titanium tetrabromide (TiBr₄) (space group Pa-3) | r²SCAN+rVV10//rev-vdW-DF2 (remark: not checked against measurements) | formation enthalpy (from solid Ti and Br₂ gas) -1.58 eV/atom
Cl/Ru(0001) with 5.3 Cl atoms nm⁻² adsorbed on the originally clean surface, reaction HCl(g) → Cl(surface) + 1/2 H2(g), 0.76 nm² cell | rev-vdW-DF2//r²SCAN+rVV10 (remark: r2SCAN+rVV10 missed its lab check) | cumulative average reaction energy up to this coverage, starting from zero -1.72 eV
gaseous MoCl2(PMe3)2⁺, quartet, cation of: dichlorobis(trimethylphosphine)molybdenum | r²SCAN-D4//ωB97X-D3(BJ) (remark: a ground state's spin is unsure) | change in electronic energy from quartet to doublet 0.06 eV
amorphous In-Ga-Zn oxide (In:Ga:Zn = 1:4:1), O atom (neighbours Ga at 1.97 Å (which has 6 O), Ga at 2.00 Å (5 O), In at 2.11 Å (6 O), In at 2.30 Å (5 O); 3.09 Å from the defect) at an O vacancy (charge +1; the missing O was bonded to 1 In, 2 Ga and 1 Zn; nearest metals In at 2.1 Å, Ga at 2.4 Å, Zn at 2.6 Å, Ga at 2.8 Å and Zn at 3.2 Å) | HSE06 on r²SCAN geometries (remark: a learned potential made the glass; this form is never the stable one in HSE06) | site-projected s spin magnetisation (PAW sphere) 0.005 electrons | p-electron spin moment of the atom within its PAW sphere 0.036 electrons
4H-silicon carbide (space group P6₃mc), substitutional W on the Si site, on the quasi-cubic site of Si, net spin 1 μB at charge +1 and 2 μB at charge 0 | DD-r²SCAN (remark: such barriers missed their lab check, and real ones can be far lower) | classical e⁻ capture barrier (CCD curve crossing, q_initial = +1) 1.94 eV | Marcus-theory energy barrier to electron capture, initial charge +1 1.51 eV | activation barrier for capture of a hole at charge 0, Marcus model 1.51 eV
monoclinic HfO2 (space group P21/c), Al on Hf's site next to interstitial H, net spin 1 μB at charge +1 and 0 μB at charge 0 | HSE06 (remark: the same atoms are lower as another defect; the host itself traps this carrier about as well) | (0/+1) donor level above the valence band 0.49 eV | (0/+1) donor level below the conduction band 5.23 eV
aqueous cleavage of the Si-O bond of Si(CH2CH2CF3)(OH)2-OSiH3 (a cluster model of a low-k film or a silane's monolayer) by F⁻, 3 further explicit waters, etchant at 1 mol/L, associative path | PBE0-D3(BJ)/SMD//B3LYP-D4 (remark: this method missed its lab check) | Gibbs free energy barrier at 25 °C (largest rise from the reactants or any preceding minimum) 68.7 kJ mol⁻¹ | log10(k_Eyring/s⁻¹) per bond at 25 °C with 1 mol/L etchant 0.8
surface reaction COOH(a) → CO(a) + OH(a) on Si-terminated MnP-structured RhSi(011) (axes b < a < c) | harmonic transition-state theory on rev-vdW-DF2 (remark: this method missed its lab check on barriers; the saddle is mainly another motion than the bond's breaking) | log10(k_1/s⁻¹), forward step, T = 200 °C 4.3 | log10(k_1/s⁻¹), forward step, T = 300 °C 5.9 | log10(k_1/s⁻¹), forward step, T = 400 °C 7.0 | lg(k_rev/s⁻¹) at 300 °C, site-normalised, unit coverages -3.6
polar orthorhombic (Pca21) HfO2 with V on 12.5% of the cation sites and N on 6.25% of the anion sites, stress-free, one quasi-random Hf28V4O60N4 cell | PBEsol (remark: not checked against measurements) | a-axis lattice constant 5.284 angstrom | b 4.990 angstrom | unit-cell parameter c 5.034 angstrom
α-cristobalite SiO₂(101) slab terminated by 4.9 single Si–OH groups per nm² of surface, etch step (*O)SiF3 + H2O(g) → *OH + SiF3(OH)(g) (H2O breaking the last Si-O back bond), 1.63 nm² cell | HSE06-D3(BJ)//r²SCAN+rVV10 with a CCSD(T) cluster correction (remark: not checked against measurements) | pre-reaction adsorption energy (negative = favorable) -0.54 eV | relative energy of the separated products (separated reactants = 0) 0.43 eV | reaction energy from separated reactants to adsorbed products -0.26 eV | desorption energy E_des of the volatile product 0.69 eV
Si(100)-(2×1), with one Cl on each dimer atom, etch step (*Si)2(*SiCl)SiCl + H2O(g) + H2O(g) → (*Si)2(*SiCl)Si(OH) + HCl(g) + H2O(g) (H2O replacing Cl, with a second H2O as the proton's relay), 1.18 nm² cell | transition-state theory on HSE06-D3(BJ)//r²SCAN+rVV10 (remark: r2SCAN+rVV10 missed its lab check on barriers; the products lie above the transition state) | log10 of the rate constant in s⁻¹ for reaction from the adsorbed state at 25 °C 8.7 | log10 of the rate constant in s⁻¹ for reaction from the adsorbed state at 250 °C 10.2 | log10 of the rate constant in s⁻¹ for reaction from the adsorbed state at 600 °C 11.1
the hcp Ru(0001) / 2.4 O atoms per nm² / CsCl-type NiAl(110) junction, listed from the bottom up, matched at 13:7 surface cells, strained by up to 1.1%, close-packed rows parallel | PBEsol (remark: the same calculation in r2SCAN missed its lab check; an idealized interface; the parted faces rebuild; a lower structure may exist) | smallest work of separation among the possible fracture planes 3.11 J/m2
H adatom overlayer on Rh(211), 1.07 nm² cell | r²SCAN+rVV10//rev-vdW-DF2 (remark: lies above a mixture of thinner and denser layers in rev-vdW-DF2; the slab's lower magnetic state isn't used) | adsorbate formation energy averaged over the layer, 15.0 nm⁻², with the chemical potential set by H₂(g) -0.58 eV
amorphous In-Ga-Zn-O (In:Ga:Zn = 4:2:3), In atom (bonded to 5 O; to 6 O without the defect; 2.87 Å from the defect) at interstitial H (charge -1; as a hydroxyl; nearest metals In at 2.3 Å, Zn at 2.5 Å, In at 2.6 Å, Zn at 2.8 Å and In at 2.9 Å) | LAK on r²SCAN geometries (remark: such values missed their lab check, which had only other elements; a learned potential made the glass; metals trap two of the electrons, and in HSE06 such forms are almost never as stable as charge +1; includes a lasting rearrangement of the glass) | C_Q(¹¹⁵In) 147 MHz
wurtzite ZnO with Mg on 50% of the cation sites, with the dopants filling whole columns along c, stress-free, Zn24Mg24O48 cell, single domain | HSE06 (remark: not checked against measurements) | 33 component of the piezoelectric stress tensor e 1.38 C m⁻² | 31 component of the piezoelectric stress tensor e -0.59 C m⁻² | 15 component of the piezoelectric stress tensor e -0.42 C m⁻² | piezoelectric stress constant e31,f of a clamped thin film -1.31 C m⁻²
pristine α-Al₂O₃(0001), O atom (in C5HF6O2; bonded to C, and to Al of the surface; one of 2 alike) of reacted hexafluoroacetylacetone (enol) (split into C5HF6O2 (on Al) and H (on O)), coverage 0.73 per nm² | PBEsol ΔSCF on r²SCAN+rVV10 geometries (remark: its lab check passed, but had no case like this; other products may be lower; less sure, as electrons probably drifted into a level that the hole pulls down) | O 1s binding energy (referenced to the vacuum level of the adsorbate-free surface, calibrated to one measured line) 538.46 eV | O 1s chemical shift referenced to the substrate's own O 1s line 3.00 eV
FSG (SiOF) with 7 at.% F (modeled as Si₃₆F₈O₆₈), reaction Si-F + H2O → Si-OH + HF of one molecule with one Si-F bond, at one 1.58 Å bond picked for a low transition state, with the attacked Si bonded to 1 F and 3 O, and the leaving F to 1 Si | r²SCAN+rVV10 (remark: this method missed its lab check on reaction energies; the glass is a bond-switching model) | final-state energy relative to the free reactant molecule and pristine glass (by-product in the gas phase, negative if exoergic) 0.30 eV
cleavage of the Si–O bond by aqueous H₂PO₄⁻ in the SiF₃-OSiH₃ cluster model of SiO₂, 3 further explicit waters, etchant at 1 mol/L, associative path | r²SCAN-D4/SMD//B3LYP-D4 (remark: this method missed its lab check) | G(reactant complex) − G(separated reactants) at 25 °C 20.3 kJ mol⁻¹ | free-energy difference at 25 °C (first intermediate, an adduct, minus separated reactants) -21.2 kJ mol⁻¹ | ΔG of TS2 vs. separated reactants (Si–O formation, 25 °C) -2.2 kJ mol⁻¹ | ΔG of the second intermediate vs. separated reactants (adduct, 25 °C) -21.1 kJ mol⁻¹ | ΔG(TS3, 2 H transfers) vs. separated reactants at 25 °C -10.2 kJ mol⁻¹ | free energy of adduct intermediate IM3 with respect to the isolated reactants at 25 °C -5.3 kJ mol⁻¹
amorphous Al₂O₃ layer between (001)-oriented TiN electrodes with an added O coverage of 5.2 nm⁻², interface 1 | LAK (remark: one small model of the interface; the same calculation in HSE06 failed its lab check) | electron Schottky barrier height at the metal/oxide interface 3.18 eV
reaction Al(C2H5)3* → Al(C2H5)2* + C2H5* on Al/Ni-terminated NiAl(110) precovered with 5.3 C2H5 per nm², 0.94 nm² cell | RPBE//rev-vdW-DF2 (remark: counts from the reactant's rearranged layer; the top may be too high, as its layer is in a higher form than the reactant's) | apparent activation energy relative to the gas-phase reactant 4.04 eV
CH₂C(O)CHC(C)O* + O* -> CHC(O)CHC(C)O* + OH* on Mo (111) | harmonic transition-state theory on RPBE//rev-vdW-DF2 | log₁₀(k_1/s⁻¹), forward step, per site with θ = 1 for each adsorbed reactant, T = 200 °C -1.1 | log₁₀(k_1/s⁻¹), forward step, per site with θ = 1 for each adsorbed reactant, T = 300 °C 1.4 | log₁₀(k_1/s⁻¹), forward step, per site with θ = 1 for each adsorbed reactant, T = 400 °C 3.2 | lg(k_rev/s⁻¹) at 300 °C, site-normalised, unit coverages 5.7
gaseous Zr(OiPr)4, name: tetraisopropoxozirconium | r²SCAN-D4//ωB97X-D3(BJ) (remark: not checked against measurements; the ion is at best metastable) | adiabatic electron affinity EA_ad -0.29 eV | VDE of the anion 1.15 eV
bare, unpassivated NiSi(010) (space group No. 62, Pnma setting, b shortest), C atom (bonded to H and 2 C, and to Si of the surface; one of 3 alike) of intact adsorbed aniline, coverage 0.89 per nm² | r²SCAN ΔSCF on r²SCAN+rVV10 geometries (remark: its lab check passed, but had no case like this; the thin slab distorts; the surface is metastable, as it has a lower form) | C 1s core-level binding energy (CLBE, Fermi-level reference, aligned to one measured peak) 284.81 eV
wurtzite AlN doped with 8.33% Gd on the cation sites, (0001) film at 0% biaxial strain, one quasi-random Al44Gd4N48 cell, uniform polarization reversal through the layered hexagonal structure | PBEsol (remark: the same calculation in r2SCAN+rVV10 missed its lab check; real films switch at far lower fields) | intrinsic E_c from the steepest slope of the path (forward) 32.3 MV/cm | intrinsic coercive field from max. dE/dP along the path, backward switching 32.3 MV/cm